Simulation summary

compound; theory; remark; result
β-(AlxGa1−x)2O3 (x = 0.125)/β-Ga2O3 heterojunction, strained to β-In0.25Ga1.75O3 (−201); a dielectric-dependent hybrid+SOC; -; "electron barrier from β-Al0.25Ga1.75O3 into β-Ga2O3 -0.166 eV; calculated band gap of β-Al0.25Ga1.75O3 4.966 eV; calculated band gap of β-Ga2O3 4.803 eV"
BaSnO3/LaScO3 heterojunction, strained to Sr0.5Pb0.5HfO3 (001); a dielectric-dependent hybrid+SOC; this method failed a lab check: barrier for electrons; electron barrier from BaSnO3 into LaScO3 3.369 eV